Calculated properties

Compound	Case	Method	Remark	Result
AlSe monolayer with the GaSe structure on polar monolayer Ga2Se3 with the α-In2Se3 structure	1×1 on 1×1 cells, the polar layer strained to fit, as the polar layer's dipole switches from away from GaSe-type AlSe to toward it	HSE06-D3(BJ) on r2SCAN+rVV10 geometries	not checked against measurements	energy change ΔE 1.10 meV/Å^2; change in electrostatic potential discontinuity (vacuum above the slab minus vacuum below it) 2.658 V
GaS monolayer on a polar single-layer CuBiP2S6 substrate	√3×√3 on 1×1 coincidence cells with 30° rotation, polar layer strained, dipole flipped from away from GaS to toward it	r2SCAN+rVV10	not checked against measurements	energy change ΔE -1.11 meV/Å^2; change in electrostatic potential discontinuity (vacuum above the slab minus vacuum below it) 0.611 V; Δ[E_CBM(GaS) − E_CBM(polar layer)] -0.300 eV; change in the interlayer electrostatic potential offset (mean over GaS atoms minus mean over polar-layer atoms) 0.336 V
monolayer GaSe-type AlS on a polar monolayer of α-In2Se3	2×2 on √3×√3 cells, rotated by 30°, the polar layer strained to fit, as the polar layer's dipole switches from away from GaSe-type AlS to toward it	optB86b-vdW	not checked against measurements; sensitive to the choice of valence shells	energy change ΔE 0.51 meV/Å^2
polar α-In2Se3-type monolayer Al2Se3 covered with a monolayer of SnSe2	(1×1)/(1×1) heterostructure, polar layer lattice-matched by strain, upon switching its polarization from away from to toward SnSe2	rev-vdW-DF2	not checked against measurements; rough, as the gap is nearly or fully closed; sensitive to the choice of valence shells	energy change ΔE 0.53 meV/Å^2